Simulation summary

When osbornite (titanium mononitride) (-1% biaxial strain in the (001) plane) is calculated with PET-MAD-S 1.6 (machine-learned potential), the ΔE vs. the undeformed cell is 3.790 meV/atom and the mean in-plane stress σ∥ (positive = tensile) is -6.511 GPa. We ran rigid-ion Morse (force field) on GeSi3O8 (space group C2) (+1.6% uniaxial strain along [010]) and found that its ΔE vs. the undeformed cell is 0.452 meV/atom and its σ (uniaxial, tension positive) is 0.609 GPa. We ran PET-OMAD-S (machine-learned potential) on GeSi2 (space group No. 15) (-1.2% biaxial strain in the (001) plane) and found that its ΔE vs. the undeformed cell is 3.575 meV/atom and its mean in-plane stress σ∥ (positive = tensile) is -2.315 GPa. When SnGe6Pb (space group No. 6) (-1% biaxial strain in the (100) plane) is calculated with GFN1-xTB (tight binding), the ΔE vs. the undeformed cell is 1.610 meV/atom and the mean in-plane stress σ∥ (positive = tensile) is -1.012 GPa. We ran SevenNet-l3i5 (machine-learned potential) on FeRuBi2O6 (space group No. 146) (-1.5% uniaxial strain along [0001]) and found that its ΔE vs. the undeformed cell is 0.569 meV/atom and its σ (uniaxial, tension positive) is -0.945 GPa. When Si3GeSn2 (space group No. 8) (-0.75% uniaxial strain along [001]) is calculated with MACE-MPA-0 (machine-learned potential), the ΔE vs. the undeformed cell is 0.326 meV/atom and the σ (uniaxial, tension positive) is -0.547 GPa. When Co2Au2In3Al3 (space group Pm) (-2.4% biaxial strain in the (001) plane) is calculated with GGA-PBE, the ΔE vs. the undeformed cell is 9.813 meV/atom and the mean in-plane stress σ∥ (positive = tensile) is -3.479 GPa. When ordered Zn0.5Cd0.5Te (space group No. 156) (-0.75% uniaxial strain along [11-20]) is calculated with PET-OMat-S (machine-learned potential), the ΔE vs. the undeformed cell is 0.248 meV/atom and the σ (uniaxial, tension positive) is -0.322 GPa. We ran GGA-PBE on B2AsSb (space group No. 160) (-1% uniaxial strain along [0001]) and found that its ΔE vs. the undeformed cell is 1.343 meV/atom and its σ (uniaxial, tension positive) is -2.659 GPa. When AlZr2Ti (space group No. 166) (-1.6% uniaxial strain along [11-20]) is calculated with EAM (force field), the ΔE vs. the undeformed cell is 0.661 meV/atom and the σ (uniaxial, tension positive) is -0.565 GPa. We ran PBE+D3(BJ) on BiSbTe2 (space group No. 156) (+2.4% biaxial strain in the (0001) plane) and found that its ΔE vs. the undeformed cell is 7.583 meV/atom and its mean in-plane stress σ∥ (positive = tensile) is 1.536 GPa. We ran MACE-MPA-0 (machine-learned potential) on L1₀-ordered AgAu (-1.5% uniaxial strain along [100]) and found that its ΔE vs. the undeformed cell is 1.068 meV/atom and its σ (uniaxial, tension positive) is -1.333 GPa. When NiNa5SO2 (space group No. 123) (-1% biaxial strain in the (100) plane) is calculated with MACE-MPA-0 (machine-learned potential), the ΔE vs. the undeformed cell is 1.007 meV/atom and the mean in-plane stress σ∥ (positive = tensile) is -0.839 GPa. We ran MACE-MPA-0 (machine-learned potential) on TiPtSi (space group Pnma) (+1% biaxial strain in the (001) plane) and found that its ΔE vs. the undeformed cell is 2.655 meV/atom and its mean in-plane stress σ∥ (positive = tensile) is 2.764 GPa. When tungsten disulphide (space group No. 194) (+3% shear strain between [11-20] and [0001]) is calculated with PET-OMat-S+D3(BJ) (machine-learned potential), the ΔE vs. the undeformed cell is 0.649 meV/atom and the stress in shear is 0.366 GPa. When CsW3Cl9 (space group P-3) (-1.6% biaxial strain in the (0001) plane) is calculated with GGA-PBEsol, the ΔE vs. the undeformed cell is 0.812 meV/atom and the mean in-plane stress σ∥ (positive = tensile) is 0.128 GPa.